[optB88-vdW on rev-vdW-DF2 geometries] clean Cu(100), ordered monolayer of the thiol C11H24S (R-SH → RS* + ½ H2, R = undecyl), 3.94 molecules per nm², 1 per cell (remark: not checked against measurements; without the metal adatoms that real thiolates bind): ΔE_rxn per molecule (vs uncoated surface + gas, negative if favourable) = -2.61 eV
[rev-vdW-DF2] splitting of surface-bound NiO(acac) into NiO* and acac* at Ni(111), acac: acetylacetonate (remark: the saddle has no imaginary mode on a rigid slab; DFT didn't follow the whole path): nickel-oxygen distance in the activated complex (bond being broken) = 2.77 angstrom, net Bader charge of the adsorbate at the transition state = -1.49 e, ZPE(TS) − ZPE(reactant state) = -0.03 eV
[PBEsol] AlIr [Pm3̄m, no. 221], nitrogen atoms inserted at random interstitial positions, 6.1 per 100 lattice sites, begun on the site that a DFT search chose (remark: the interstitials may not be on their most stable site; many interstitials left their starting site; a cell changed shape, which a film might not allow; not fully relaxed): typical N–N nearest-neighbor distance = 3.10 angstrom, typical distance d(N–Al) to the closest Al atom = 1.86 angstrom, typical distance d(N–Ir) to the closest Ir atom = 2.01 angstrom, typical Al–Al nearest-neighbor distance = 2.91 angstrom, typical distance d(Al–Ir) to the closest Ir atom = 2.50 angstrom, typical Ir–Ir nearest-neighbor distance = 2.91 angstrom
[RPBE ΔSCF on r2SCAN+rVV10 geometries] 0.25 ML O(hcp)/Ru(0001)-(2×2), surface Ru atom (bonded to 9 Ru, and to O of the adsorbate; 1.2 Å below the adsorbate-free surface's top heavy atom) beside intact adsorbed acetylacetone (enol), coverage 0.99 per nm² (remark: its lab check passed, but had no case like this): binding energy of the Ru 3d5/2 photoemission line (zero at the Fermi level, calibrated using one measured line) = 279.73 eV, XPS chemical shift of Ru 3d5/2 from the substrate component = -0.26 eV
[HSE06] adatom of H on free-standing monolayer WS2 (2H) under 2% biaxial tension (remark: not checked against measurements): formation energy for charge state q = 0, with H₂ gas as the source = 1.86 eV
[LAK + Boltzmann transport with a constant mean free path] PdMg₂Sr [Cmcm, no. 63], r2SCAN structure, axes a < c < b (remark: the same calculation in r2SCAN missed its lab check; so anisotropic that a polycrystal's value can lie far from the mean): Hall carrier concentration n_H at 295 K (from the magnitude of the mean R_H) = 5.07 ×10²² cm⁻³, Hall mobility μ_H at 295 K per nanometer of mean free path = 0.795 cm²/Vs
[transition-state theory on rev-vdW-DF2//r2SCAN+rVV10] clean W(110), reaction HfCp(NMe2)3 → C11H22HfN3* + H* (by C-H scission; HfCp(NMe2)3 = (cyclopentadienyl)tris(dimethylamido)hafnium) at a full inhibitor layer of benzaldehyde (bound by benzaldehyde → C7H5O* + ½ H2; 2.0 per nm²), less one molecule per cell,, 1.48 nm² cell, gas at 10 Pa (remark: not checked against measurements; an unconfirmed saddle; with estimated vibrations): k_B T² d ln k/dT for the reaction from the adsorbed state at 250 °C = 0.47 eV, log10 of the surface reaction rate constant relative to the adsorbed state, k in s⁻¹, T = 250 °C = 8.6, log10 of the reverse rate constant in s⁻¹ at 250 °C = 3.7, log10 of the probability of reaction per gas-surface collision at 250 °C = 0.0
[r2SCAN+rVV10] Si₄O₅N₂ glass, one H2O molecule, at one cell's lowest site, centred 2.82 Å from the nearest atom of the undisturbed glass, closest contact H to O 2.04 Å, at rest (remark: a learned potential made the glass; for the intact gas, which may also react with the glass): molecular Bader charge = -0.01 e, longest intramolecular bond length = 0.972 angstrom, maximum displacement d_max of any glass atom = 0.06 angstrom, glass strain energy = 0.03 eV
[HSE06 on r2SCAN geometries] a-In-Zn-O (cation ratio In:Zn = 1:3), H atom (of a hydroxyl; nearest O at 1.011 and 1.59 Å; its O has Zn at 1.97 Å (which has 5 O), In at 2.10 Å (6 O)) at interstitial H (charge +1; as a hydroxyl; nearest metals Zn at 2.3 Å, In at 2.5 Å, Zn at 2.7 Å, Zn at 2.7 Å and Zn at 2.8 Å) (remark: such values missed their lab check, which had only other elements; a learned potential made the glass; includes a lasting rearrangement of the glass): ²H quadrupole coupling constant C_Q = 0.168 MHz, EFG tensor asymmetry = 0.06
[PBEsol + Boltzmann transport] hexagonal ReB2 [P63/mmc] (remark: the same calculation in r2SCAN missed its lab check): a-axis phonon-limited resistivity at 295 K = 11.7 μΩ-cm, ρ_c(295 K), phonon-limited = 2.73 μΩ-cm, direction-averaged phonon-limited resistivity at 295 K = 5.59 μΩ-cm
[optB88-vdW//rev-vdW-DF2] H transfer from adsorbed CH₃CH to the Ni/Si-terminated NiSi(010) surface (unit cell with b < a < c) to give CH₂CH* and H* (remark: not checked against measurements): reaction energy for separately adsorbed reactants and products = 0.18 eV
[HISS] near-interface N dangling bond back-bonded to two Si for Si₃N₄ on polar GaN faces, 2.7 Å into the amorphous Si3N4 from interface 1, the Ga face, (0001), of GaN against Si3N4, total charge 0, reaction: N-H + H′2 → N-H′ + HH′ (remark: one path at one site in one model; the bonds that change differ from those named; an end point may not be fully relaxed; the path dips below its start; not checked against measurements): reaction energy = -1.02 eV
[harmonic transition-state theory on optB88-vdW//rev-vdW-DF2] CH₃CHCH* → CH₃CCH* + H* on Rh(111) (remark: the same calculation in rev-vdW-DF2 missed its lab check on barriers): log10(k_f/s⁻¹) at 200 °C = 10.7, log10(k_f/s⁻¹) at 300 °C = 11.1, log10(k_f/s⁻¹) at 400 °C = 11.4, log10 k_b (s⁻¹ per site, unit coverages) at 300 °C = 6.7
[PBEsol on rescaled r2SCAN geometries (VASP)] germanium [Fd3̄m, no. 227], C_Ge at the (111) intrinsic stacking fault, charge 0 (remark: not checked against measurements): segregation energy at the site closest to the fault plane (negative = bound) = 0.024 eV, E_seg at the most stable site near the fault, negative for binding = -0.009 eV
[r2SCAN+rVV10] amorphous HfO2 with 6.7 OH per nm², reaction [CH3S]* + Hf(NMe2)4 → NMe2* + [CH3S]Hf(NMe2)3 (Hf(NMe2)4 = tetrakis(dimethylamido)hafnium) at a full inhibitor layer of methanethiol (bound by MeSH + OH* → CH3S* + H2O; 3.3 per nm²), less one molecule per cell,, 1.19 nm² cell (remark: not checked against measurements; from a constrained structure, not a true saddle; one patch of a glass that a learned potential made; the products lie above the transition state): transition-state energy relative to the separated reactants = -0.66 eV
[CCSD(T)//PBE0-D3(BJ)] gas-phase reaction BH2(NEtMe) → BH(NEtMe) + H (remark: not checked against measurements): bond dissociation enthalpy (BDE) at 298 K = 443.7 kJ/mol
[rev-vdW-DF2 on r2SCAN+rVV10 geometries] porous OSG low-k dielectric (SiCOH) with Si:CH3 = 3:2 (represented by Si₂₇C₁₈O₄₅H₅₄), one Xe atom, at one cell's lowest site, centred 3.34 Å from the nearest atom of the undisturbed glass, closest contact Xe to H 3.38 Å (remark: not checked against measurements; the glass is a bond-switching model): solution energy E_sol (gas-phase reference, negative = bound) = -0.32 eV
[LAK ΔSCF on r2SCAN geometries] amorphous InGaZnO4 (cooled at 270 K/ps), In atom (with a share of the trapped electrons; neighbours O at 2.15, 2.25, 2.31 and 2.47 Å; nearest metal In at 3.02 Å; 2.59 Å from the defect) at interstitial H (charge -1; as a hydroxyl; nearest metals Zn at 2.3 Å, In at 2.5 Å, In at 2.6 Å, In at 2.7 Å and In at 2.9 Å) (remark: not checked against measurements; a learned potential made the glass; metals trap two of the electrons, and in HSE06 such forms are almost never as stable as charge +1; without the cell's charged background, about 0.2 eV higher per unit of positive charge): In 3d BE shift vs. mean In BE of the defect-free film = -0.13 eV
[HSE06] Rh2Sb [Pnma], r2SCAN structure, axes b < a < c: average carrier speed at the Fermi level = 3.16 ×10⁵ m/s
[r2SCAN-D4//ωB97X-D3(BJ)] process e⁻ + C₃F₃ → CF₂ + C₂F⁻ (dissociative attachment, gas phase), parent molecule: trifluoropropargyl radical (remark: not checked against measurements): minimum energy thermochemically required for the reaction at 0 K = 1.45 eV
[LAK + Landauer transport] MoP (112̄2) twin boundary (WC type) (remark: the same calculation in r2SCAN missed its lab check on pure metals' clean boundaries): specific resistance = 2.17 fΩ m², electron reflection coefficient R (mean) = 59.7 %, specific Landauer conductance (per unit area) = 0.2749 ×10¹⁵ S/m²
[unimolecular rate theory on ωB97M(2)//PBE0-D3(BJ)] gaseous ZrI3, 10 Pa in 100 Pa of N2 (remark: the same calculation in ωB97M-V missed its lab check on main-group rates; a ground state's spin is unsure): log10 of an upper bound on the total one-step unimolecular decomposition rate in s⁻¹ at 100 °C = -35.9, log10 of an upper bound on the total one-step unimolecular decomposition rate in s⁻¹ at 200 °C = -25.6, log10 of an upper bound on the total one-step unimolecular decomposition rate in s⁻¹ at 300 °C = -19.1, log10 of an upper bound on the total one-step unimolecular decomposition rate in s⁻¹ at 400 °C = -14.5
[r2SCAN-D4//ωB97X-D3(BJ)] the gas-phase dissociative ionization e⁻ + Si(GeH3)Cl3 → SiCl3 + GeH3⁺ + 2 e⁻ (remark: not checked against measurements): minimum energy thermochemically required for the reaction at 0 K = 11.10 eV
[r2SCAN on r2SCAN+rVV10 geometries] gaseous tricarbonyl(1,3-cyclohexadiene)ruthenium (Ru(chd)(CO)3), O atom (bonded to C; one of 3 alike), isolated molecule: initial-state Bader charge of O (no core hole) = -1.15 e, Q_Bader of O (final state, incl. core-hole charge) = -0.68 e